Calculated properties

compound  space group  case  method  remark  result
TiTaO4  -  slab cut parallel to the (010) plane, film thickness ~11 Å, plane indexed on the ordered lattice, S replacing the outermost O atoms  PBEsol  -  density of states within about 0.2 eV of the Fermi energy 0.414 states/eV per atom; spin polarization ratio near the Fermi energy 84.94 %; highest spin magnetic moment among all atomic sites 0.593 μ_B
NiAg2Cu4  I4mm  (100) surface, 4.1 Å film  r²SCAN  doubtful  density of states within about 0.2 eV of the Fermi energy 0.406 states/eV per atom; spin polarization ratio near the Fermi energy -14.77 %